Compound & Space group & System & Theory & Remark & Result \\
\hline
Sr2CuAu & P21/m & - & DFT-r2SCAN & - & quadrupole coupling size (Au) 199 MHz; highest NQR line (Au) 108 MHz \\
orthorhombic tungsten trioxide & Pbcn & chlorine-for-oxygen substitution (Cl_O), Wyckoff 8d, x = 0.22, y = 0.49, z = 0.01, optimal growth conditions for forming this defect & r2SCAN with HSE06 band edges & further charges may be stable & formation energy with Fermi level in mid gap -0.42 eV \\
TaMoCo₄ & P3̄m1 & - & r2SCAN + SOC & - & magnetic anisotropy constant -3.12 MJ/m³; magnetic anisotropy energy -0.37 meV per magnetic atom \\
Ni₉IrGe₂ & P4/mmm & - & r2SCAN + SOC & - & magnetic anisotropy constant -4.40 MJ/m³; magnetic anisotropy energy -0.62 meV per magnetic atom \\
orthorhombic FeSe₂(101)/cubic Ge(110) interface & - & - & r2SCAN+rVV10 with HSE06 band edges & - & valence offset (film less substrate) -0.75 eV; conduction offset (film less substrate) 0.14 eV \\
BaIrGa₃ & P1̄ & - & DFT-r2SCAN & - & field gradient Vzz (Ba) -7.93 ×10²¹ V/m²; field gradient Vzz (Ir) 16.2 ×10²¹ V/m²; field gradient's asymmetry (Ir) 0.29 \\
NbCo2Rh & P4/mmm & - & DFT-r2SCAN & - & Curie temperature 337 K \\
NbIrSe4 & Cm & - & r2SCAN+rVV10 & - & field gradient Vzz (Ir) 11.4 ×10²¹ V/m²; field gradient's asymmetry (Ir) 0.44; quadrupole coupling size (Ir) 224 MHz; highest NQR line (Ir) 116 MHz \\
La2PdGa3 & Fmmm & - & DFT-r2SCAN & - & shear modulus 17.3 GPa; Young's modulus 48.0 GPa; universal anisotropy index 4.4 \\
Ag₂BeGeSe₄ & I4̄ & vanadium-for-germanium substitution & DFT-HSE06 & - & transition level above valence band (0/-1) 0.53 eV; transition level below conduction band (0/-1) 1.17 eV \\
2D heterostructure Bi₂Te₃/SnS₂ & - & - & r2SCAN+rVV10 with HSE06 band edges & this method failed a lab check: barrier for holes & hole barrier from the lower sheet into the upper -1.672 eV \\
Ba3MnNb2O9 & P-3m1 & - & r2SCAN + SOC & - & magnetic anisotropy energy 0.0080 meV per magnetic atom \\